Calculated properties

1. BaPd2O3 (I41/amd): DFT (r2SCAN) VB1–VB2 splitting 0.00 eV
2. Rb2Pt(OH)6 (P-3): r2SCAN+rVV10 VB1–VB2 splitting 0.09 eV
3. K3MgIn3Br8 (R-3m): r2SCAN+rVV10 VB1–VB2 splitting 0.04 eV
4. Bi3PoCl7 (P3m1): r2SCAN+rVV10 VB1–VB2 splitting 0.16 eV